Computed values

At the DLPNO-CCSD(T)/CBS//B3LYP-D4 plus ωB97M-V/SMD solvation level, the breaking of the Si-O bond in a cluster model of SiO2, SiF3-OSiH3, on reaction with HF2⁻ in the aqueous phase (2 further explicit waters, etchant at 1 mol/L, associative path) (remark: this method missed its lab check; no saddle was found, so a constrained structure stands in for it) shows a relative Gibbs energy of TS1 (Si-F formation, 25 °C, separated reactants taken as zero) of 29.2 kJ/mol.

At the HSE06 level, a calcium dopant on an aluminum site next to an oxygen-site vacancy in sapphire (aluminum oxide) (charge 0, spin 1/2, about C1 symmetry, nucleus: Al with 5 O at 1.76 to 1.98 Å, 3.79 Å from the atom with the most spin) (remark: the isotropic part lacks core polarization) shows a principal ²⁷Al hyperfine coupling of smallest magnitude of 25.0 MHz, an intermediate-magnitude principal value of the ²⁷Al hyperfine tensor of 25.1 MHz and a principal ²⁷Al hyperfine coupling of largest magnitude of 40.2 MHz.

According to r2SCAN with a full core hole, an O atom (neighbours Ga at 1.86 Å (which has 4 O), Ga at 2.02 Å (5 O), In at 2.24 Å (6 O), In at 2.37 Å (5 O); 3.37 Å from the defect) at an O vacancy (charge 0; the missing O was bonded to 2 Ga and 1 Zn; nearest metals Zn at 1.5 Å, Ga at 1.5 Å, Ga at 2.6 Å, In at 3.3 Å and In at 3.8 Å) in low-density amorphous InGaZnO4 (5.24 g/cm³) (1 eV broadening, energy scale calibrated to ZnO's measured peak) (remark: such values missed their lab check; a learned potential made the glass; includes a lasting rearrangement of the glass) has an onset energy of the oxygen K-edge NEXAFS spectrum at the 0.25 Mb level of 532.16 eV, a normalized first moment of the O K-edge XAS spectrum over 528–548 eV of 538.72 eV, an O K-edge XANES peak energy (peak 1 of 3) of 533.6 eV, a position of the 2nd of 3 oxygen K-edge absorption peaks of 537.8 eV and an energy position of peak 3 of 3 in the O K-edge absorption spectrum of 541.1 eV.

According to TASK on r2SCAN geometries, BP (F-43m) with 6.25% of the P atoms replaced by Si (2.7×10²¹ cm⁻³) (periodic array of neutral dopants, at the undoped r2SCAN lattice, no spin-orbit coupling) (remark: the same calculation in HSE06 missed its lab check) has an optical effective mass of holes m*_opt of 0.415 m0 and a plasma energy E_p without background dielectric screening of 2.98 eV.

At the LC-ωPBE-D3(BJ)/SMD//B3LYP-D4 level, the aqueous WO2(OH)-OWO2OH + HF reaction (W–O cleavage, WO3 cluster model) (no further explicit waters, etchant at 1 mol/L, a path on which the metal first binds the new group) (remark: this method missed its lab check; the metal has fewer neighbors than in many solids, so may react far more easily than its film; the metal may hold too few waters; ωB97M-V's barriers on metals are below measured ones; forms with a further bridge, which can be much lower, were left out) shows an overall free-energy barrier ΔG‡ (25 °C, largest climb from the reactants or any earlier minimum) of 46.5 kJ/mol and a log10 of the reaction rate per bond in 1/s from the Eyring equation at 25 °C with 1 M etchant of 4.6.

According to PBEsol ΔSCF on r2SCAN+rVV10 geometries, a surface Hf atom (bonded to 6 O, and to O of the adsorbate; 1.1 Å below the adsorbate-free surface's top heavy atom) beside intact adsorbed RuO4 on hydroxylated (001) face of monoclinic-phase HfO2 bearing 7.6 bridging OH groups per square nanometer (coverage 0.95 per nm²) (remark: its lab check passed, but had no case like this; its calibration, in a metal, may not carry over; less sure for a transition metal in a compound) has a Hf 4f7/2 BE (vs. E_vac of the adsorbate-free surface, one-point calibration to experiment) of 21.12 eV.

At the HSE06 level, a cobalt dopant on a titanium site in anatase titania (I41/amd) (net spin 2 μB at charge +1 and 1 μB at charge 0) (remark: the same atoms are lower as another defect; the carrier changes its orbital on the way; from an extrapolated curve; such barriers missed their lab check, and real ones can be far lower) shows a classical electron capture barrier at charge +1 from the configuration coordinate diagram of 0.47 eV and a non-radiative electron-capture barrier by Marcus theory, starting from charge state +1 of 0.58 eV.

At the r2SCAN+rVV10 level, a C atom (bonded to 3 H and N; one of 6 alike) of intact adsorbed ZrCp(NMe2)3 on bare, unpassivated (110) GaAs (coverage 0.74 per nm²) shows a shortest C–H bond of 1.09 angstrom, a largest bonded C–H distance of 1.10 angstrom, a C–N bond length of 1.44 angstrom and a Δz above the uppermost heavy atom of the adsorbate-free surface of 3.4 angstrom.

According to r2SCAN + one-dimensional multiphonon theory with HSE06 coupling, a substitutional bismuth impurity next to a substitutional carbon impurity in diamond-cubic germanium (Fd-3m) (net spin 0 μB at charge +1 and 1 μB at charge 0) (remark: from an extrapolated curve; near or past the s-wave limit, so it only shows fast capture; such values missed their lab check badly, and real capture can be far faster) has a direct non-radiative multiphonon capture cross-section for electrons at room temperature, defect initially in charge state +1 of 2.9e-13 cm².

At the HSE06 level, a regular Si-Si bond plus added nitrogen in the near-interface region of SiO2-covered Si(001) (model 2) (1.9 Å into the Si from interface 1) (remark: one site in one model; its rebonding leaves an atom further out short of a bond) shows a total spin moment in charge state -1 of 0.00 μB, a d(N–Si), shortest bond of the N atom, q = -1 of 1.714 angstrom and an IAO charge of the N atom, charge state -1 of -1.08 e.

According to rev-vdW-DF2, the reaction AlH(iPr-amd)* → Al(iPr-amd)* + H* on Al-terminated Ni2Al3(10-11) (iPr-amd: N,N'-diisopropylacetamidinate) (remark: this method missed its lab check) has an E_a from the adsorbed reactant of 0.82 eV.

At the r2SCAN level, an In atom (bonded to 5 O; 3.33 Å from the defect) at an O vacancy holding one H (charge +1; as H on metal; the missing O was bonded to 2 In and 2 Zn; nearest metals In at 1.9 Å, Zn at 2.0 Å, Zn at 2.4 Å, In at 2.6 Å and Ga at 3.5 Å) in amorphous In-Ga-Zn oxide (In:Ga:Zn = 5:1:3) (remark: not checked against measurements; a learned potential made the glass; without the cell's charged background, about 0.2 eV higher per unit of positive charge; with the core hole its sign may differ) shows an initial-state chemical shift of the In 1s binding energy from its mean in the defect-free film of 0.21 eV and a change in the atom's initial-state In 1s binding energy on introducing the defect of 0.14 eV.

According to r2SCAN+rVV10, the etch step (*Si)2(*SiH)Si• + HBr(g) → (*Si)2(*SiH)SiBr + H(g) (the dangling bond taking Br from HBr) on Si(100)-(2×1), with one H on each dimer atom (1.18 nm² cell) (remark: its k-points omit Γ, so the gap may be too wide) has an E_LUMO − E_vac of the slab (after the step, any gaseous product desorbed) of -3.78 eV.

According to ωB97M-V/C-PCM//B3LYP-D4, neutral Si–O bond hydrolysis in SiH(GeH3)2–OH (SiGe cluster model) in water (3 further explicit waters, in pure water, associative path) (remark: this method missed its lab check) has a reactant-complex free energy at 25 °C, referenced to the free reactants of 20.5 kJ/mol, a ΔG of the adduct intermediate with respect to the separate reactants at 25 °C of 97.3 kJ/mol and a Gibbs energy ΔG of the post-reactive complex relative to the reactants at infinite separation (25 °C) of 19.3 kJ/mol.

At the HSE06 level, a scandium dopant on a gallium site next to a nitrogen-site vacancy in wurtzite gallium(III) nitride (charge -1, spin 1, about Cs symmetry, nucleus: N with 4 Ga at 1.92 to 2.00 Å, 3.64 Å from the atom with the most spin, mean of 4 alike) (remark: the ground state is unsure) shows a ¹⁴N HFC principal value A_ii (lowest in magnitude) of 15.0 MHz, a nitrogen-14 hyperfine interaction tensor eigenvalue with the middle absolute value of 15.1 MHz, an A(¹⁴N) principal value (largest in magnitude) of 19.8 MHz and a core-polarization contribution to the ¹⁴N isotropic hyperfine coupling constant of -1.30 MHz.

At the rev-vdW-DF2 level, the band of the antisymmetric Si-O stretch of OH bonded to Si (mixed with the bend of OH bonded to Si; one mode per cell) at the reacting site before the step O-H* + SiMe3Cl → O-SiMe3* + HCl on amorphous SiO2 with 4.1 OH per nm² (1.5 nm² cell) (remark: not checked against measurements; one small patch, and a learned potential made the glass) shows an out-of-plane IR intensity per cell of 29 km/mol.

At the ωB97X-D3(BJ) level, the transition state of the gas-phase protolysis Ti(CH3)2Cp2 + HI → Ti(CH3)Cp2I + CH4 (singlet path, step 2 of 2) shows a r(H–C) for the bond made in the reaction of 1.11 angstrom and a Mayer bond order for the hydrogen–carbon bond established in the course of the reaction of 0.83.

At the r2SCAN+rVV10//rev-vdW-DF2 level, SiH2Cl2/CoSi(100) (Co/Si termination, acac precoverage 2.6 × 10¹⁴ cm⁻²) (1.56 nm² cell, acac: acetylacetonate) (remark: the same calculation in rev-vdW-DF2 missed its lab check on clean surfaces; it may split as it lands; an adsorbed state may be short-lived; the slab's lower magnetic state isn't used; the clean surface's cell may differ in width; it binds differently on the clean surface) shows a weakening of adsorption relative to the clean surface (positive if weaker) of 1.34 eV.

According to B3LYP-D4/C-PCM with no outer waters, the WO3(C6H5O)(OH)²⁻ ion in water solution (distorted trigonal bipyramidal, singlet, ligand bound by 1 phenolic O; ligand, in any protonation state: phenolate) has an oxygen–hydrogen bond length for the most positive hydrogen of 0.971 angstrom, a zero-point energy (ZPE) of 303.7 kJ/mol and a co-ordination number of the tungsten centre of 5.

At the LAK on r2SCAN geometries level, a Ga atom (bonded to 4 O; 2.94 Å from the defect) at an O vacancy (charge +2; the missing O was bonded to 4 Zn; nearest metals Zn at 1.9 Å, Zn at 2.0 Å, Zn at 2.3 Å, Zn at 2.4 Å and Ga at 2.9 Å) in amorphous ternary oxide containing gallium and zinc in a mole ratio of 1 to 5 (remark: such values missed their lab check; a learned potential made the glass) shows a ⁷¹Ga quadrupolar coupling constant C_Q of 17.5 MHz.

According to HSE06 on r2SCAN geometries, a Zn atom (bonded to 4 O; 3.73 Å from the defect) at an O vacancy (charge +2; the missing O was bonded to 1 In and 2 Ga; nearest metals Ga at 1.8 Å, In at 2.4 Å, Ga at 2.7 Å, Ga at 3.2 Å and In at 3.6 Å) in amorphous multicomponent oxide with In, Ga and Zn cations in a mole ratio of 1:1:2 (remark: such values missed their lab check; a learned potential made the glass) has a ⁶⁷Zn C_Q of 31.0 MHz.

At the PBEsol level, the band of the Hf-O stretch of O bonded to Hf and two Zr (mixed with the skeletal bend at Zr bonded to seven O; one mode per cell) at the reacting site after the step HfCl4 → HfCl3* + Cl* on adsorbate-free monoclinic ZrO2(-111) (1.3 nm² cell) (remark: not checked against measurements; the product may have lower forms; rough, from few k-points) shows an absolute IR intensity A per cell (E ∥ surface, both directions summed) of 380 km/mol.

At the ωB97M-V/SMD//B3LYP-D4 with no outer waters level, [TeO(H2PO4)2(OH)3]- (solvent: water) (octahedral, singlet, ligand bound by 2 phosphoryl O, protonated at phosphoryl O ×4; ligand, in any protonation state: phosphate) shows an energy of the highest occupied molecular orbital of -10.885 eV, an E_LUMO (possibly a diffuse state) of -0.703 eV, a gas-to-solution transfer energy (continuum solvent model) of -294.9 kJ/mol and a dipole moment about the center of mass of 15.25 D.

According to harmonic transition-state theory on RPBE//rev-vdW-DF2, CoH(PF3)4* → CoH(PF3)3* + PF3* on Co/Si-terminated CoSi2(110) (remark: the reactant is unbound in this method, so this means little) has a base-10 logarithm of the forward reaction rate constant in s⁻¹ at 200 °C of -4.0, a base-10 logarithm of the forward reaction rate constant in s⁻¹ at 300 °C of -0.8 and a base-10 logarithm of the forward reaction rate constant in s⁻¹ at 400 °C of 1.4.